| Crystal | Space group | System | Theory | Mean NN distance [angstrom] | Distance between the top and bottom atomic planes of the slab [angstrom] | Shortest interatomic contact [angstrom] |
|---|---|---|---|---|---|---|
| geikielite (MgTiO3) | R-3 | (0001) surface, 9.4 Å film | DFT-PBE | 1.862 | 7.965 | 1.754 |
| chalcopyrite AgGaSe2(110) slab | - | 6.3 Å film | DFT (r2SCAN) | 2.413 | 5.077 | 2.301 |